reaction Ru(Cp)* + O* → Ru(cyclo[CCHCHCHCH])* + OH* on Ru(10-15)
functional: r2SCAN+rVV10//rev-vdW-DF2
remark: the same calculation in rev-vdW-DF2 missed its lab check; the barrier may be far too high, as the path may not begin at the reactant's lowest pose
Ea relative to separately adsorbed reactants: 1.58 eV

surface reaction MoO2Cl2* + H* ⟶ MoO2Cl* + HCl* on the Mo(321) slab
functional: rev-vdW-DF2
remark: this method missed its lab check; probably too high; only an estimate, as no saddle converged
Ea relative to separately adsorbed reactants: 2.62 eV